| compound | space group | method | result |
|---|---|---|---|
| LaScTe3 | #62 | r2SCAN+rVV10 | states at Fermi level with spin-orbit coupling 0.03 per eV per atom |
| Ru4Rh3Pt2 | #12 | DFT-r2SCAN | states at Fermi level with spin-orbit coupling 0.93 per eV per atom; cohesive energy with spin-orbit coupling 5.61 eV/atom |
| La4IrCu3 | #25 | DFT-r2SCAN | states at Fermi level with spin-orbit coupling 0.80 per eV per atom; cohesive energy with spin-orbit coupling 4.51 eV/atom |
| Pd4Pt5Al4 | #87 | DFT-r2SCAN | states at Fermi level with spin-orbit coupling 0.34 per eV per atom |
| Sc3IrGe3 | Pnma | DFT-r2SCAN | states at Fermi level with spin-orbit coupling 0.45 per eV per atom |
| Hf4NiPd | #124 | DFT-r2SCAN | states at Fermi level with spin-orbit coupling 0.61 per eV per atom |
| BaCa2Au4 | Immm | DFT-r2SCAN | states at Fermi level with spin-orbit coupling 0.39 per eV per atom |
| Hf4Rh7Si6 | #229 | DFT-r2SCAN | states at Fermi level with spin-orbit coupling 0.31 per eV per atom; cohesive energy with spin-orbit coupling 6.27 eV/atom |
| ThCoGe | Cmcm | DFT-r2SCAN | states at Fermi level with spin-orbit coupling 0.70 per eV per atom |
| Ni6Pt5Ge | #71 | DFT-r2SCAN | states at Fermi level with spin-orbit coupling 1.10 per eV per atom |
| HfZn | #63 | DFT-r2SCAN | states at Fermi level with spin-orbit coupling 0.77 per eV per atom; cohesive energy with spin-orbit coupling 3.97 eV/atom |
| Ta3S2 | #139 | r2SCAN+rVV10 | states at Fermi level with spin-orbit coupling 0.43 per eV per atom; cohesive energy with spin-orbit coupling 6.71 eV/atom |